Q: What does HSEsol give for ZrSnHf₂Si₄O₁₆ [#71] (remark: doubtful: it includes the strain energy of another functional's geometry)?
A: The mixing enthalpy with respect to Cmmm SnHfSi₂O₈ and Cmmm ZrHfSi₂O₈ is -0.201 meV per atom.